DFT results

tetragonal MnFeCoNi (No. 119) by PBEsol+DMFT → largest lasting magnetic moment of any d shell in the paramagnetic regime 1.963 μ_B, maximum short-time (τ = 0) d-shell moment 2.704 μ_B
orthorhombic Hf4CN3 (No. 65), on the lattice of Ti4CN3 by r2SCAN meta-GGA → average nearest-neighbor distance 2.127 Å, average Hf-site bond length (6 nearest neighbors) 2.131 Å